[r²SCAN] Br2 I4 Rb2 Ta1 (I4/mmm): mean atomic volume = 39.5 Å³/atom